Calculated properties

zinc-blende ZnTe, +1.5% strain applied along the [111] axis by r2SCAN meta-GGA -> lattice constant a 6.131 Å, density 5.562 g/cm³, mean distance to the nearest neighbour 2.651 Å, shortest distance from Te to its first shell of neighbours 2.651 Å, longest distance from Te to its first shell of neighbours 2.667 Å, mean transverse strain -0.323 %; vs experiment: unstrained ZnTe (zincblende, F-43m): a = 6.09 Å (300 K), density 5.65 g/cm³ (300 K)
tetragonal BaLaIr2Ge2 (P4mm, No. 99) by PET-OMAD-S (machine-learned potential) -> lowest optical phonon at the zone centre (negative if imaginary) 83.84 cm⁻¹
rhombohedral ordered In0.2Al0.8P0.2As0.8 (R3m, No. 160), +1.5% strain applied along the [0001] axis by r2SCAN meta-GGA -> lowest optical phonon at the zone centre (negative if imaginary) 44.11 cm⁻¹, mean electronic relative permittivity 8.663, long-wavelength refractive index (mean over directions) 2.943
rhombohedral Sc2Se3 (scandium(III) selenide) (R-3m, No. 166) by rev-vdW-DF2 -> formation energy -1.70 eV per atom